First-principles data

The reaction Hf(NMe2)4 → C8H23HfN4* + H* (by C-H scission; Hf(NMe2)4 = tetrakis(dimethylamido)hafnium) at a full inhibitor layer of chlorotrimethylsilane (bound by SiMe3Cl → SiC3H9* + Cl*; 2.0 per nm²) on W(110) (clean surface) (1.48 nm² supercell) was studied in r²SCAN+rVV10 (remark: the inhibitors move aside, over an unknown barrier), where its r‡(C–H) for the reacting atoms equals 1.75 Å, its r‡(H–W) for the reacting atoms equals 1.91 Å and its r‡(C–W) for the reacting atoms equals 3.05 Å.